When Y3CoO6 (No. 36) is calculated with r²SCAN, the formation enthalpy is -3.20 eV per atom. When anti-Ruddlesden–Popper Ba4As2O (I4/mmm) is calculated with r²SCAN+rVV10, the formation enthalpy is -1.80 eV per atom. When Fe6GeB2(111) surface (No. 71) is calculated with r²SCAN, the work function Φ is 4.81 eV. When BaNi8As4 (No. 87) is calculated with r²SCAN, the modulus of rigidity (G) is 54 GPa and the Young's modulus E is 142 GPa. We ran G₀W₀@r²SCAN (with r²SCAN's spin-orbit coupling added) on Sr2Nb2O7 (No. 4) and found that its computed lowest direct energy gap at the G0W0 level including spin–orbit interaction is 4.75 eV and its computed minimum direct gap minus fundamental gap from G0W0 with spin-orbit coupling is 0.00 eV. When KBi5S8(20-1) surface (No. 8) is calculated with r²SCAN, the E_surf is 0.18 J/m². When SrCu3Mn4O12 (Im-3) is calculated with HSE, the atomic volume is 9.4 Å^3/atom. We ran r²SCAN on La3ScO6(21-34) surface (No. 148) and found that its E_surf is 0.95 J/m². When Nb3Se2(001) surface (No. 139) is calculated with r²SCAN+rVV10, the E_surf is 0.25 J/m². We ran r²SCAN on TiNb2C2 (No. 15) and found that its computed electronic band gap is 0.00 eV. We ran HSE on ZnIn2GeN4 (No. 121) and found that its computed electronic band gap is 1.54 eV. We ran DFT-LDA on AuGa(100) surface (No. 62) and found that its work function Φ is 4.74 eV. We ran HSE on Cu2GeTeS2 (Cc) and found that its computed electronic band gap is 1.22 eV. When Al2SiS (I-42d) is calculated with r²SCAN, the atomic volume is 21.6 Å^3/atom. We ran AFQMC on cohesion (with the RPA's size correction) on Ag2GaBSe4 (No. 82) and found that its E_coh (AFQMC) is 3.49 eV per atom and its relative correlation contribution to the cohesive energy is 46 %. We ran r²SCAN on the (103) surface of Th3Bi2N2 (I4/mmm) and found that its work function Φ is 3.16 eV.